Simulation summary

PBEsol run on TlCdInBr6 [No. 149] finished: Debye temperature derived from elastic moduli = 117.0 K
PBEsol run on Cs2InBr5 [No. 107] finished: Debye temperature derived from elastic moduli = 91.08 K
PBEsol run on Pt3In2Sb [No. 63] finished: Debye temperature derived from elastic moduli = 214.1 K
MACE-MPA-0 (machine-learned potential) run on Sr2Pd5AuGa2 [No. 99] finished: Debye temperature derived from elastic moduli = 216.8 K
PET-OMat-S (machine-learned potential) run on TaFeIr6 [Pmma] (remark: not the ground state) finished: Debye temperature derived from elastic moduli = 392.0 K
PET-OMat-S (machine-learned potential) run on ThTlAuS3 [Cmcm] finished: Debye temperature derived from elastic moduli = 137.2 K
PBEsol run on CoCu4Al5 [No. 12] finished: Debye temperature derived from elastic moduli = 509.9 K
PBEsol run on Cd2V2O7 [C2/m] finished: Debye temperature derived from elastic moduli = 337.8 K
SevenNet-0 (machine-learned potential) run on BiAl3O6 [C2] finished: Debye temperature derived from elastic moduli = 371.7 K
PBEsol run on Cs2AgCuO4 [Amm2] finished: Debye temperature derived from elastic moduli = 186.8 K
PBEsol run on Ca3Ir2Zn3 [No. 63] finished: Debye temperature derived from elastic moduli = 226.5 K
PET-OMat-S (machine-learned potential) run on Hf2PtSi3 [No. 69] finished: Debye temperature derived from elastic moduli = 255.5 K
PBEsol run on Ga2Ge2O7 [No. 14] finished: Debye temperature derived from elastic moduli = 461.5 K
PBEsol run on Ba6Au3AsP2 [No. 71] finished: Debye temperature derived from elastic moduli = 196.8 K
PBEsol run on Au3Zn [P-6m2] finished: Debye temperature derived from elastic moduli = 171.4 K
PBEsol run on MgCd2Zn2Se5 [No. 160] finished: Debye temperature derived from elastic moduli = 218.2 K
r2SCAN run on K4Mg4As2BiSb [No. 107] finished: Debye temperature derived from elastic moduli = 240.6 K
MACE-MPA-0 (machine-learned potential) run on KLi2Sb [No. 59] finished: Debye temperature derived from elastic moduli = 228.0 K
SevenNet-0 (machine-learned potential) run on Ga5P4Sb [No. 8] finished: Debye temperature derived from elastic moduli = 294.8 K
PBEsol run on Fr2Te3 [No. 36] finished: Debye temperature derived from elastic moduli = 107.4 K
PBEsol run on Ba3In2Ge4 [C2/m] finished: Debye temperature derived from elastic moduli = 225.4 K
PBEsol run on Ir3Ni7 [No. 12] finished: Debye temperature derived from elastic moduli = 431.5 K
PBEsol run on CsRb2Ag3As2 [No. 166] finished: Debye temperature derived from elastic moduli = 155.1 K
PET-MAD-S 1.6 (machine-learned potential) run on In3Al2P4As [No. 44] finished: Debye temperature derived from elastic moduli = 335.5 K
r2SCAN run on K2SrCdBi2 [P-4m2] finished: Debye temperature derived from elastic moduli = 142.2 K
r2SCAN run on Mg4Se3S [No. 215] finished: Debye temperature derived from elastic moduli = 283.8 K
MACE-MPA-0 (machine-learned potential) run on CaCu2Au2Al8 [C2/m] finished: Debye temperature derived from elastic moduli = 355.1 K
PET-OMAD-S (machine-learned potential) run on Ga3Al2N2P3 [No. 8] finished: Debye temperature derived from elastic moduli = 498.4 K
r2SCAN run on K4SrCd3Bi4 [No. 121] finished: Debye temperature derived from elastic moduli = 141.1 K
MACE-MPA-0 (machine-learned potential) run on Hf2TiGe2 [No. 12] finished: Debye temperature derived from elastic moduli = 318.4 K
PBEsol run on Pd3Au4Cu [C2/m] finished: Debye temperature derived from elastic moduli = 223.4 K
MACE-MPA-0 (machine-learned potential) run on KGaS2 [No. 33] finished: Debye temperature derived from elastic moduli = 263.4 K